{"compound": "O_i at the a-SiO2/a-InGaZnO4 interface (model no. 2)", "system": "1.1 Å from interface 2 in a-SiO2, coordinated by 1 In and 1 O in the +1 charge state and by 3 In in the -2 charge state", "method": "TASK", "remark": "one site in one model; a metastable level in HSE06; includes a wider rearrangement of the stack; the defect moves or rebonds away from this site; not converged with the cell's size; the same calculation in HSE06 missed its lab check", "Fermi level above the amorphous InGaZnO4 VBM at which charge states 0 and -1 have equal formation energy [eV]": 1.10}
{"compound": "non-crystalline In–Ga–Zn oxide with [In]:[Ga]:[Zn] = 2:3:1", "system": "O atom (of a hydroxyl; neighbours Ga at 1.89 Å (which has 5 O), In at 2.10 Å (6 O), Zn at 2.27 Å (5 O); H at 0.990 Å; 0.99 Å from the defect) at interstitial H (charge +1; as a hydroxyl; nearest metals Ga at 2.4 Å, Ga at 2.5 Å, Ga at 2.6 Å, In at 2.8 Å and Zn at 2.8 Å)", "method": "HSE06 ΔSCF on r²SCAN geometries", "remark": "a learned potential made the glass; without the cell's charged background, about 0.2 eV higher per unit of positive charge", "O 1s binding energy relative to the average for oxygen in the defect-free film [eV]": 1.22}
{"compound": "AlN (wurtzite), Zn content 16.7% and Ti content 16.7% of cation sites", "system": "(0001) film, 0% biaxial strain, Al32Zn8Ti8N48 SQS cell, homogeneous polarization switching via the h-BN-like structure", "method": "r2SCAN", "remark": "the same calculation in r2SCAN+rVV10 missed its lab check; real films switch at far lower fields", "theoretical intrinsic coercivity from the steepest slope of the polarization-reversal path, forward [MV/cm]": 29.0, "intrinsic coercive field for backward switching, from the steepest slope of the energy path [MV/cm]": 28.1}
{"compound": "SiH3 adsorbed on Mo(321) precovered with 1.8 acac per nm²", "system": "1.67 nm² cell, acac: acetylacetonate", "method": "rev-vdW-DF2", "remark": "the layer has a lower arrangement that the search missed", "q_ads (Bader) [e]": -0.65, "adsorption-induced work function shift Δφ [eV]": 0.05, "highest unscaled harmonic adsorbate frequency ω_max [1/cm]": 2037}
{"compound": "polar o-phase (Pca21) HfO2 (001) film with 6 layers of metal ions and vacuum on both sides", "system": "polar axis c, 1×2 cell, with 2 × (OH⁻ added on the positive face and H⁺ added on the negative face), doped with 2 N for O and 1 O vacancy per 52 Å² cell, dopants in the outermost cation layer at the polarization's positive face", "method": "r²SCAN+rVV10", "remark": "not checked against measurements; includes a lasting rearrangement of the host", "mean doping-induced bond-vector change in cation layer 1 from the positive polar face [Å]": 0.50, "mean doping-induced bond-vector change in cation layer 2 from the positive polar face [Å]": 0.17, "mean doping-induced bond-vector change in cation layer 3 from the positive polar face [Å]": 0.04, "mean doping-induced bond-vector change in cation layer 4 from the positive polar face [Å]": 0.01, "mean doping-induced bond-vector change in cation layer 5 from the positive polar face [Å]": 0.01, "mean doping-induced bond-vector change in cation layer 6 from the positive polar face [Å]": 0.00}
{"compound": "cubic BAs", "space_group": "F-43m", "system": "Si on As's site next to interstitial H, charge 0, Cs symmetry, local vibrational mode: the 8th highest of 9, in a phonon gap", "method": "r2SCAN", "proportion of the vibrational mode's kinetic energy localised on the silicon of the defect": 0.49, "fractional contribution to the mode kinetic energy from an As atom in the neighbourhood of the defect": 0.06, "kinetic energy fraction of the mode localized on a B neighbor at 2.00 Å from the defect Si": 0.06, "kinetic energy fraction of the mode localized on a B neighbor at 1.98 Å from the defect Si": 0.03, "angle between ⟨100⟩ and the displacement of the defect Si atom [degrees]": 21}
{"compound": "α-cristobalite SiO2(101) with a single-silanol density of 4.9 nm⁻²", "system": "band of the antisymmetric C-H stretch of CH3 bonded to Si (6 modes per cell) at the reacting site before the step O-SiMe3* + AlMe2(OiPr) → O-AlMe(OiPr)* + SiMe4 (earlier: SiMe3(NMe2) binds at O-H and loses NMe2 as HNMe2), computational cell 1.6 nm² in area", "method": "r²SCAN+rVV10", "remark": "not checked against measurements", "absolute IR intensity A per cell (E-field perpendicular to the surface) [km/mol]": 17}
{"compound": "bixbyite O3Y2", "system": "Sc on the Y site, lowest formation energy configuration for each q", "method": "HSE06", "remark": "not checked against measurements", "algebraically smallest eigenvalue of P_ij, the elastic dipole tensor, in the 0 charge state (positive if the crystal expands) [eV]": -7.9, "middle principal value of the elastic dipole tensor P_ij at q = 0 (positive = expands the crystal) [eV]": -7.9, "highest principal component of the elastic dipole tensor, P_max (charge state 0, positive for expansion of the host) [eV]": -5.8}
{"compound": "non-crystalline In–Ga–Zn oxide with [In]:[Ga]:[Zn] = 1:1:4", "system": "O atom (neighbours Ga at 1.82 Å (which has 3 O), Zn at 1.93 Å (5 O), Zn at 1.94 Å (4 O); 2.26 Å from the defect) at an O vacancy holding one H (charge 0; as H on metal; the missing O was bonded to 2 Ga and 2 Zn; nearest metals Ga at 1.8 Å, Zn at 1.8 Å, Zn at 2.5 Å, Ga at 2.6 Å and Zn at 3.3 Å)", "method": "r2SCAN", "remark": "not checked against measurements; a learned potential made the glass; it may ionize in a larger cell; this form is never the stable one in HSE06", "Fermi contact coupling A_iso of ¹⁷O [MHz]": -33.0, "¹⁷O hyperfine principal value (smallest in magnitude) [MHz]": -16.3, "oxygen-17 principal hyperfine parameter A of intermediate magnitude [MHz]": -16.5, "oxygen-17 principal hyperfine parameter A of largest magnitude [MHz]": -66.2}
{"compound": "MoCl5 on the GaN(0001) surface with 3/4 ML OH and 1/4 ML H2O on the top Ga atoms", "system": "coverage 0.95 per nm², reacted: split into MoOCl4 (with O from the surface, unbound) and Cl (on Ga), 1 Mo-Cl bond opened", "method": "RPBE-D3//r²SCAN+rVV10", "remark": "not checked against measurements; the slab has an unscreened polarization field; the surface is metastable, as it has a lower form; other products may be lower", "reactive adsorption energy relative to the gas-phase molecule (negative = exothermic) [eV]": -2.14}
{"compound": "MoP", "space_group": "P-6m2, no. 187", "system": "V_P–O complex, O in 3-fold Mo coordination", "method": "r2SCAN", "remark": "rough, from a coarse k-mesh", "defect relaxation volume [Å^3]": -2.6}
{"compound": "cubic diamond (C)", "system": "substitutional Pt, charge -1, spin 3/2, about Td symmetry, nucleus: C with 3 C at 1.49 Å and 1 Pt at 1.88 Å, 1.88 Å from the atom with the most spin, mean of 4 alike", "method": "HSE06", "¹³C isotropic hyperfine parameter a_iso [MHz]": 9.37, "¹³C anisotropic hyperfine parameter b (A∥ = a + 2b) [MHz]": 11.2, "net spin within the atom's Voronoi cell [electrons]": 0.292, "s-orbital spin population in the atom's PAW sphere [electrons]": 0.010, "atomic p spin population ρ_p (PAW sphere) [electrons]": 0.180}
{"compound": "a Si vacancy near the interface of Al2O3 on Si(001)", "system": "0.4 Å into the Si from interface 2, the lower (001) face of Si against Al2O3, at a site bonded to 2 O + 2 Si, Fermi level at the VBM of Si, against Si", "method": "HSE06", "remark": "one site in one model; includes a wider rearrangement of the stack; its rebonding leaves an atom further out short of a bond; not converged with the cell's size; not checked against measurements", "ΔE_f, charge state +2 [eV]": 3.74}
{"compound": "CH3CH(CH3)OH on the cymene-covered Ru(0001) surface (0.6 cymene nm⁻²)", "system": "1.59 nm² cell, cymene: p-cymene", "method": "rev-vdW-DF2", "remark": "this method missed its lab check on clean surfaces", "adsorption energy ΔE_ads (exothermic negative) [eV]": -0.85}
{"compound": "pristine (001) facet of C54-type TiSi2", "system": "N atom (bonded to 2 C and Zr, and to Ti of the surface; one of 3 alike) of intact adsorbed Zr(NMe2)4, θ = 0.64 nm⁻²", "method": "r²SCAN ΔSCF on r²SCAN+rVV10 geometries", "remark": "not checked against measurements; the thin slab distorts; the surface is metastable, as it has a lower form; a bond of the surface opens", "N 1s XPS chemical shift vs. N bonded to 2 C and Zr in gas-phase Zr[N(CH3)2]4 (adsorbate-free surface work function added) [eV]": -0.34, "initial-state part of the N 1s shift (relative to N bonded to 2 C and Zr in gaseous Zr(NMe2)4, after adding the adsorbate-free surface's work function) [eV]": 1.60, "final-state (screening) part of the N 1s shift (relative to N bonded to 2 C and Zr in gaseous Zr(NMe2)4, after adding the adsorbate-free surface's work function) [eV]": -1.94}
{"compound": "O vacancy near the Al2O3/In-terminated InP(001) interface", "system": "0.1 Å into the amorphous Al2O3 from interface 1, the upper cation-terminated (001) face of InP against Al2O3, at a site bonded to 1 Al + 2 In", "method": "HSE06", "remark": "one site in one model", "net spin polarization N↑ − N↓ in charge state +2 [μB]": 0.00, "d_min(Al-In) across the vacancy, q = +2 [Å]": 4.02}